[r2SCAN] ScTiCN in P4/mmm: ρ_calc = 4.59 g/cm3, formation energy with respect to competing phases = 103 meV per atom, cohesive energy per atom = 6.76 eV per atom, D(EF) = 0.07 per eV per atom
[r2SCAN] BP3O6N2 in P1: ρ_calc = 2.74 g/cm3, formation energy with respect to competing phases = 13 meV per atom, cohesive energy per atom = 5.45 eV per atom
[r2SCAN] HfSi2 in Fddd: ρ_calc = 8.12 g/cm3, formation energy with respect to competing phases = 88 meV per atom, cohesive energy per atom = 5.72 eV per atom, D(EF) = 0.29 per eV per atom; vs experiment: HfSi2 (Cmcm): density 8.02 g/cm³
[r2SCAN+rVV10] CoTaO4 in P21/c: ρ_calc = 8.25 g/cm3, formation energy with respect to competing phases = 81 meV per atom, cohesive energy per atom = 6.44 eV per atom
[r2SCAN+rVV10] Pb7Bi4Te11Se2 in P-1: ρ_calc = 7.59 g/cm3, formation energy with respect to competing phases = 41 meV per atom, cohesive energy per atom = 3.09 eV per atom
[r2SCAN] MoNiAl4 in F222: ρ_calc = 5.14 g/cm3, formation energy with respect to competing phases = 117 meV per atom, cohesive energy per atom = 4.48 eV per atom, D(EF) = 0.01 per eV per atom
[r2SCAN] DyYNi3P3O in P4/nmm: ρ_calc = 6.95 g/cm3, formation energy with respect to competing phases = 16 meV per atom, D(EF) = 0.46 per eV per atom
[r2SCAN] NaBO2 in P63/m: ρ_calc = 2.10 g/cm3, formation energy with respect to competing phases = 66 meV per atom, cohesive energy per atom = 5.61 eV per atom; vs experiment: NaBO2 (phase not stated): density 2.46 g/cm³ (298 K, hexagonal crystals)
[r2SCAN] BaYAlTiO6 in Cm: ρ_calc = 5.67 g/cm3, formation energy with respect to competing phases = 66 meV per atom, cohesive energy per atom = 6.60 eV per atom
[r2SCAN] BaSn4 in Cmcm: ρ_calc = 6.63 g/cm3, formation energy with respect to competing phases = 97 meV per atom, cohesive energy per atom = 3.34 eV per atom, D(EF) = 0.49 per eV per atom
[r2SCAN] TiNiPd2 in P4/mmm: ρ_calc = 9.69 g/cm3, formation energy with respect to competing phases = 51 meV per atom, cohesive energy per atom = 4.93 eV per atom, D(EF) = 0.26 per eV per atom
[r2SCAN+U+rVV10] rhombohedral BiFeO3: ρ_calc = 8.42 g/cm3, formation energy with respect to competing phases = -6 meV per atom; vs experiment: density 8.33 g/cm³ (rhombohedral R3c, powder, X-ray density, XRD Rietveld)